α-cristobalite SiO2(101) with 4.9 Q3 silanols (single Si-OH) per nm², reaction O-Mo(NtBu)2(NMe2)* + H2O → O-Mo(NtBu)(NHtBu)(NMe2)(OH)* (addition across a double bond; following O-H* + Mo(NtBu)2(NMe2)2 → O-Mo(NtBu)2(NMe2)* + HNMe2; the grafted Mo is bonded to one O of the surface), 1.63 nm² supercell by RPBE//r²SCAN+rVV10 (remark: not checked against measurements) → activation barrier from the adsorbed state 1.44 eV, transition-state energy relative to the separated reactants 1.57 eV, reverse reaction barrier 0.46 eV, overall energy barrier (largest rise from any state to a later one) 1.57 eV
hydrogen-passivated Si(100)-2×1 surface with one H bonded to each dimer Si atom, reaction Si-H* + SiHCl3 → Si-Cl* + SiH2Cl2 (ligand's swap with surface hydrogen), cell area 1.18 nm² by rev-vdW-DF2//r²SCAN+rVV10 (remark: not checked against measurements) → Ea (from the adsorbed state) 1.43 eV, transition-state energy relative to the separated reactants 1.09 eV, reverse activation barrier Ea,r with respect to the adsorbed products 1.38 eV, overall activation energy (maximum energy increase from any state to any later state, including desorption) 1.43 eV